Calculated properties

## monoclinic ZrO2 [P21/c], Ta on Zr's site next to interstitial H, charge +1, spin 1/2, about C1 symmetry, nucleus: Zr with 7 O at 2.05 to 2.26 Å, 3.54 Å from the atom with the most spin
PBEsol on HSE06 geometries results
remark: not checked against measurements; this charge is never the stable one
quadrupole coupling eQVzz/h of ⁹¹Zr: -21.5 MHz

## HfZrO4 [Pc], F on O's site next to W on Hf's site, polar orthorhombic phase, Hf and Zr in alternate (001) planes, charge -1, spin 1, on the O site with 2 Hf and 1 Zr at a mean 2.11 Å, about C1 symmetry, nucleus: Zr with 7 O at 2.07 to 2.34 Å and 1 W at 2.81 Å, 2.81 Å from the atom with the most spin
r2SCAN on HSE06 geometries results
remark: not checked against measurements
quadrupole coupling eQVzz/h of ⁹¹Zr: 35.5 MHz

## monoclinic hafnium dioxide, In_Hf-Zr_Hf associate, charge 0, spin 1/2, about C1 symmetry, nucleus: Zr with 7 O at 2.02 to 2.27 Å, part of the defect, 3.87 Å from the atom with the most spin
DD-PBE0 on HSE06 geometries results
quadrupole coupling eQVzz/h of ⁹¹Zr: -27.5 MHz
net spin on the atom (in its Voronoi cell): -0.001 electrons

## ZrSiO4 [I41/amd], La on Zr's site next to N on O's site, charge +1, spin 1/2, about C1 symmetry, nucleus: Zr with 7 O at 2.04 to 2.50 Å and 1 N at 2.26 Å, 2.26 Å from the atom with the most spin
DD-PBE0 on HSE06 geometries results
remark: a lower, rearranged state exists
quadrupole coupling eQVzz/h of ⁹¹Zr: 26.4 MHz
net spin on the atom (in its Voronoi cell): 0.004 electrons